HSE run on OTi2Zn [Cmcm, #63], (001) face, thickness t = 8.2 Å finished: WF = 3.68 eV
r2SCAN+SOC run on Pt3W [Pmmn, #59], neutral tungsten on the platinum site (WPt) (site 2 of 2), 32-atom supercell, W-rich conditions (remark: doubtful: it includes the strain energy of another functional's geometry) finished: ΔE_f = 0.17 eV
r²SCAN run on As4Ir3RuSc2 [C222, #21] finished: ΔH_f = -0.51 eV atom⁻¹
GGA-PBEsol run on Ba2MgP2 [Cmc2_1, #36], neutral vacancy on the phosphorus sublattice (VP) (8-fold site), 30-atom simulation cell (remark: doubtful) finished: total magnetization of the cell = 0.499 μ_B, maximum local spin moment = 0.030 μ_B
DD-RSH-CAM+SOC run on CaGe2O5 [P-1], Mg substituting for Ca, 1 in 4 finished: theoretical widest DOS gap near the Fermi level E_F = 6.463 eV, theoretical energy gap between occupied and unoccupied states = 6.463 eV
TM run on AlCu2Ta [P4/mmm, #123], (110) face, thickness t = 4.0 Å (remark: doubtful: it includes the strain energy of another functional's geometry) finished: surface energy σ = 2.14 J/m^2
GGA-PBEsol run on TiMnGaC [P63mc], neutral Ga interstitial, 32-atom cell (remark: doubtful) finished: total magnetization of the cell = 7.504 μ_B
BLYP run on GaSn2Zr5 [I4/mcm, #140], (100) face, thickness t = 11.1 Å (remark: doubtful: it includes the strain energy of another functional's geometry) finished: surface energy σ = 1.14 J/m^2
GGA-PBEsol run on IrNb [Pmma, #51], (001) face, thickness t = 14.5 Å finished: surface energy σ = 2.65 J/m^2
HSE run on F4OPu4S3 [I-42m, #121] (remark: doubtful) finished: theoretical band gap E_g = 1.88 eV
AM05 run on BaCoSi2, slab model of the (100) surface, thickness: approx. 10 Å, indexing: ordered cell, substitution: La for outermost Ba finished: density of electronic states g(E) within roughly 0.2 eV on either side of the Fermi level = 0.825 states/eV per atom
HSE run on InGaNAs [Pmc21], (110) surface, 16.4 Å film finished: ionisation energy = 5.47 eV
GGA-PBEsol run on Co2NiSi3, slab model of the (11-20) surface, approx. thickness: 8 Å, orientation: {110} (parent cubic basis), substitution: Pd for outermost Co finished: WF = 4.81 eV
GGA-PBEsol run on IrLa3O7 [Cmcm, #63], ruthenium at the iridium position (RuIr), 1-in-4 replacement finished: density of electronic states g(E) within roughly 0.4 eV on either side of the Fermi level = 0.351 states/eV per atom, spin polarization near the Fermi level = -33.69 %, total magnetization of the cell = 8.545 μ_B, maximum local spin moment = 1.534 μ_B
r2SCAN+D3(BJ) run on Mo2SeTe3 [Pm, #6] finished: mean interlayer distance = 6.959 Å
rev-vdW-DF2 run on Cl6HOs [C2/m, #12] finished: total magnetic moment per atom = 0.36 μB/atom
SevenNet-0 (machine-learned potential) run on AgCuF6 [R-3, #148] finished: mean atomic volume = 14.8 A^3/atom
r²SCAN run on monoclinic europium orthoniobate finished: density of electronic states g(E) within roughly 0.4 eV on either side of the Fermi level = 0.168 states/eV per atom, spin polarization near the Fermi level = 99.17 %, maximum local spin moment = 5.850 μ_B
r²SCAN run on GaRu2Sc4Zn [R-3m, #166], aluminum at the zinc position (AlZn), 1-in-4 replacement finished: substitutional energy = -0.18 eV
DFT-LDA run on In2PtSc [I4/mmm, #139], (100) face, thickness t = 9.0 Å (remark: doubtful: it includes the strain energy of another functional's geometry) finished: surface energy σ = 1.20 J/m^2
r2SCAN+rVV10 run on Si3Ti13 [Pmm2, #25], neutral vacancy on the silicon sublattice (VSi) (site 1 of 3), 32-atom supercell, Si-rich conditions finished: ΔE_f = 4.37 eV
PET-MAD-S 1.6 (machine-learned potential) run on HfN2Nb [P-6m2, #187], boron at the nitrogen position (BN) (next to 3 Hf and 3 Nb), 1-in-24 replacement finished: substitutional energy = 2.22 eV
PBEsol+D3(BJ) run on AsCd4Cs2Rb2Sb3 [I4mm, #107] (remark: doubtful: it includes the strain energy of another functional's geometry) finished: ΔH_f = -0.37 eV atom⁻¹
GGA-PBEsol run on GaIrZn [P-62m, #189] finished: bulk modulus B_0 = 175 GPa